Calculated properties

r²SCAN+U predicts that MgMnSi4O10 (P4/ncc) (remark: has imaginary modes; without LO-TO splitting) has a highest phonon wavenumber at q = 0 (without LO–TO splitting) of 1293 cm⁻¹.

r²SCAN+SOC predicts that HgCd2Se3 (Cc) (remark: The undoped crystal's own electrons and holes change the coefficient by 10 μV/K or more up to 10¹⁸ per cm³ at 600 K and up to 10¹⁹ at 900 K, and the second set's often at heavier doping and lower temperature too. Those values, of which some even have their sign reversed, hang on the gap, and on giving electrons and holes the same relaxation time. r2SCAN usually makes a gap too narrow. HSE06 gives these bands a gap of 0.81 eV) has a S (undoped, τ ∝ 1/DOS, 300 K) of -575 μV/K, a S (undoped, τ ∝ 1/DOS, 600 K) of -267 μV/K and a S (undoped, τ ∝ 1/DOS, 900 K) of -171 μV/K.

DFT (r2SCAN) gives HfZn2Sn (P4/mmm) a phonon cutoff energy of 26 meV.

DFT (r2SCAN) predicts that Mg2ZnSeS2 (Cmc2_1) has an effective longitudinal optical phonon frequency of 45 meV.